DFT results

- MnFeNi2(110) surface (space group Pmmm), 8.0 Å slab: DFT (PBEsol) (remark: not the ground state) work function 4.84 eV
- TiSiGe(001) surface (space group P2/c), 12.0 Å slab: DFT (PBE) (remark: doubtful: it includes the strain energy of another functional's geometry) surface energy 1.60 J/m2
- zinc-blende TiC (space group F-43m), (110) surface, 10.0 Å film: r2SCAN meta-GGA (remark: doubtful: it includes the strain energy of another functional's geometry) surface energy 2.10 J/m2; vs measured: TiC (Fm-3m): mean surface energy = 1.19 J/m² (face)
- AlBN2(11-20) surface (space group P3m1), 4.3 Å slab: DFT (PBEsol) ionization energy 4.97 eV
- Sr3As4(010) surface (space group Fdd2), 13.3 Å slab: PBE+D3 (remark: doubtful: it includes the strain energy of another functional's geometry) surface energy 0.67 J/m2
- Pt2Si(101) surface (space group I4/mmm), 16.4 Å slab: DFT (PBEsol) surface energy 1.53 J/m2
- Ta2TiC3(001) surface (space group I4/mmm), 13.2 Å slab: DFT-LDA (remark: doubtful: it includes the strain energy of another functional's geometry) surface energy 1.73 J/m2
- SnGe3 (space group P-4m2): DFT (PBEsol) volume 26.3 Å³/atom